Relaxed structures from a DFT study of the reaction TiCpCl3* → TiCpCl2* + Cl* on Si-terminated C54-TiSi2(111) precovered with 5.1 I per nm²

They can include metastable forms and reference structures, such as a clean host or a free molecule. Learned potentials proposed many of the starting structures, and made any amorphous part.

A slab (I7Si48Ti24), relaxed in rev-vdW-DF2 with the first 30 atoms held:
79
Lattice="11.8869 0 0 -3.2621 11.4608 0 0 0 27.5" pbc="T T F"
Si 0.07 2.651 6
Si 6.014 2.651 6
Si 2.945 6.471 6
Si 8.889 6.471 6
Si -0.123 10.292 6
Si 5.82 10.292 6
Si 3.042 1.896 6.934
Si 8.986 1.896 6.934
Si -0.026 5.716 6.934
Si 5.917 5.716 6.934
Si 2.849 9.536 6.934
Si 8.792 9.536 6.934
Ti 5.072 0.384 7.256
Ti 11.016 0.384 7.256
Ti 2.004 4.204 7.256
Ti 7.947 4.204 7.256
Ti -1.065 8.024 7.256
Ti 4.879 8.024 7.256
Ti -0.968 3.448 8.19
Ti 4.975 3.448 8.19
Ti 1.907 7.269 8.19
Ti 7.85 7.269 8.19
Ti -1.162 11.089 8.19
Ti 4.782 11.089 8.19
Si 1.062 1.936 8.512
Si 7.005 1.936 8.512
Si 3.937 5.757 8.512
Si 9.88 5.757 8.512
Si 0.868 9.577 8.512
Si 6.812 9.577 8.512
Si 3.965 1.213 9.426
Si 9.912 1.238 9.427
Si 0.901 5.034 9.447
Si 6.84 5.038 9.432
Si -2.169 8.853 9.445
Si 3.785 8.871 9.443
Si 2.894 3.472 9.71
Si 8.864 3.481 9.735
Si -0.146 7.277 9.728
Si 5.776 7.299 9.72
Si 2.715 11.109 9.72
Si 8.636 11.122 9.738
Si 5.914 2.733 10.511
Si 2.826 6.522 10.549
Si 8.793 6.541 10.518
Si -0.223 10.34 10.492
Si 5.723 10.363 10.546
Si -0.015 2.659 10.639
Ti 2.037 1.144 11.11
Ti 7.913 1.167 11.093
Ti -1.08 4.971 11.137
Ti 4.878 5.003 11.107
Ti 1.791 8.8 11.099
Ti 7.748 8.816 11.11
Ti 5.013 0.399 11.991
Ti 10.937 0.407 12.033
Ti 1.883 4.149 11.986
Ti 7.848 4.241 11.988
Ti -1.117 8.044 11.976
Ti 4.762 7.991 12.014
Si 3.924 2.698 12.139
Si 6.807 6.552 12.146
Si 9.816 2.672 12.151
Si 0.878 6.51 12.193
Si -2.235 10.328 12.244
Si 3.745 10.337 12.151
Si 0.117 10.119 12.845
Si 6.224 2.461 12.871
Si 9.1 6.314 12.888
Si 3.157 6.244 12.97
Si 6.019 10.121 12.96
Si -0.03 2.998 13.267
I -2.982 11.377 14.655
I 3.081 4.331 14.842
I 7.42 3.577 14.878
I -1.558 7.46 14.887
I 5.627 8.189 14.882
I 1.404 11.154 14.908
I -0.647 3.495 15.708
